the gas-phase reaction MoO2I2 → MoO2I + I
functional: ωB97M-V//PBE0-D3(BJ)
enthalpy of bond dissociation at 298 K: 255.1 kJ/mol
ΔG_r at 298 K and 1 bar: 211 kJ/mol
ΔG_r at 500 K and 1 bar: 181 kJ/mol
ΔG_r at 700 K and 1 bar: 151 kJ/mol

β-Si3N4, zinc replacing silicon, most stable geometry for each charge state
functional: r2SCAN meta-GGA
remark: the supercell may bias an open shell's anisotropy; not checked against measurements
lowest principal value of the elastic dipole tensor for q = -1, E_F = E_VBM (positive = expansive): 11.1 eV
intermediate principal value of the force dipole tensor (elastic dipole, positive for dilation of the crystal) in the -1 charge state, E_F at the valence band top: 12.3 eV
elastic dipole tensor, max. principal value (q = -1, E_F at VBM, > 0 for expansion): 17.9 eV

ZnF2(110), reaction Zn* + 2 F* + 2 HCl(g) → Zn vacancy + ZnCl2(g) + 2 HF(g) at a top Zn atom (originally bonded to 5 F), 1.65 nm² cell
functional: RPBE//r2SCAN+rVV10
remark: r2SCAN+rVV10 missed its lab check on which materials etch
overall reaction energy per atom removed: 0.61 eV

amorphous In-Ga-Zn-O (In:Ga:Zn = 4:1:1), O atom (bonded to 3 In and 1 Ga at 2.05 to 2.42 Å), non-defective cell, melt-quench realization 3
functional: r2SCAN meta-GGA
remark: such values missed their lab check; a learned potential made the glass
¹⁷O C_Q: -2.66 MHz
EFG asymmetry parameter η: 0.36

gas-phase ion-pair formation e⁻ + Zr(NH2)(NMe2)2 → Zr(NH2)(NMe2)⁺ + NMe2⁻ + e⁻
functional: r2SCAN-D4//ωB97X-D3(BJ)
remark: not checked against measurements
thermochemical threshold at 0 K: 9.03 eV

SiO2(101) (α-cristobalite) with a surface hydroxyl density of 4.9 nm⁻² in the form of single silanols, etch step (*O)3Si(OH) + HCl(g) → (*O)3SiCl + H2O(g) (HCl replacing OH), in-plane supercell area: 1.63 nm2
functional: rev-vdW-DF2//r2SCAN+rVV10
remark: not checked against measurements
initial-state adsorption energy E_ads (negative values indicate binding): -0.40 eV
reaction energy from the separated reactants to the separated products: 0.29 eV
overall reaction energy at the most favorable site found, separated reactants to separated products: 0.19 eV
reaction energy before product desorption, relative to the separated reactants: -0.04 eV
desorption energy (E_des) of the gas-phase product: 0.33 eV

famatinite-type Cu3AsSe4, crystal structure from r2SCAN
functional: r2SCAN + Boltzmann transport with a constant relaxation time
remark: this method missed its lab check on Hall coefficients for a constant mean free path; a component's sign depends on the scattering that is assumed
initial slope dρ_H/dB of the ordinary Hall resistivity for B ∥ a at 295 K (negative if electron-like): 5.37 ×10⁻¹⁰ m³/C
295 K low-field ordinary Hall coefficient (B along c, electrons negative, holes positive): -1.92 ×10⁻¹⁰ m³/C
directionally averaged low-field Hall coefficient R_0 at T = 295 K: 2.94 ×10⁻¹⁰ m³/C

cubic Y2O3, gold interstitial
functional: DD-RSH-CAM
remark: a lower state may be missing; spin-orbit coupling matters here, and is left out; the carriers may be the host's own; less sure for a partly filled d or f shell; the host's gap may be too wide; the guest may have taken a host atom's site; this method missed its lab check
(1+/1-) defect level above the top of the valence band: 4.57 eV
(1+/1-) defect level below the bottom of the conduction band: 2.51 eV

wurtzite AlN (space group P63mc), interstitial Al, charge +1, Cs symmetry, atom: the defect's Al, with 3 N and 6 Al as neighbours
functional: r2SCAN meta-GGA
Einstein frequency along the stiffest axis (all other atoms fixed): 562 cm-1
ν̃_E (intermediate-stiffness axis, all other atoms fixed): 510 cm-1
lowest principal Einstein frequency of the atom with the rest of the lattice held fixed: 483 cm-1

Al2 Cu1 (space group I4/mcm, No. 140), one H atom captured by the Cu monovacancy, H at a site neighboring 2 Al
functional: RPBE on rescaled r2SCAN geometries
remark: not checked against measurements; a site further from the vacancy may bind it more
vacancy trapping energy of interstitial hydrogen neglecting zero-point energy (positive when trapping is favorable): -0.05 eV
H–vacancy binding energy (relative to interstitial H, positive for attraction, with r2SCAN ZPE correction): -0.05 eV

B2 Ti1 (space group P6/mmm, No. 191), silicon replacing titanium
functional: PBEsol on r2SCAN geometries
remark: not checked against measurements; may not be converged with the cell's size
solution energy of Si relative to bulk Si and bulk Ti: 5.86 eV

hafnon (HfSiO4), lanthanum replacing silicon
functional: DD-RSH-CAM
remark: less sure for a partly filled d or f shell; a charge may not be stable; this method missed its lab check
(3+/2+) defect level above the top of the valence band: 1.59 eV
(3+/2+) defect level below the bottom of the conduction band: 7.27 eV
(2+/1+) defect level above the top of the valence band: 1.74 eV
(2+/1+) defect level below the bottom of the conduction band: 7.13 eV
(1+/0) defect level above the top of the valence band: 3.19 eV
(1+/0) defect level below the bottom of the conduction band: 5.67 eV